Computed values

With DFT (r2SCAN), we obtain for BaCuO2 [P4/mmm] a shear modulus of 63.0 GPa, a Young's modulus of 159 GPa, a Poisson ratio of 0.26, a density of 6.41 g/cm³, a hydrostatic bulk modulus of 111 GPa and a universal anisotropy index of 0.23. Measurements on BaCuO2 (Im-3m) find a bulk modulus of 114 GPa.
Calculations on KCdVBr₆ [C2/c] with hybrid DFT (HSE06) yield a sizes of the largest moments within atomic spheres (V) of 1.84 μB.